Simulation summary

When the cerium ruthenium aluminum oxide Ce2RuAlO6 in P4/mmm, #123 (P = 10 GPa) is calculated with DFT-PBEsol, the volume is 10.7 Å³ per atom.

When the Cr-Fe-Ga compound Cr3Fe3Ga2 in Amm2, #38 is calculated with SevenNet-l3i5 (machine-learned potential) (remark: doubtful: it relaxed to a cell whose proportions differ from the given one's by over 8%), the volume is 12.0 Å³ per atom.

When the lutetium gallium aluminum oxide LuGaAl2O6 in R3, #146 ((10-10) plane strained biaxially by +2.4%) is calculated with CHGNet 0.3.0 (machine-learned potential), the volume is 10.5 Å³ per atom.

When ordered Si0.5Ge0.5 in Cm, #8 ((010) plane strained biaxially by -3%) is calculated with GFN1-xTB (tight binding), the volume is 22.3 Å³ per atom.